DFT results

compound	symmetry	case	theory	calculated bandgap [eV]	lab value
InGaAs2 (100) surface	P-4m2	18.7 Å slab	HSE	1.1	bulk Ga0.5In0.5As (alloy, F-43m): band gap = 0.81 eV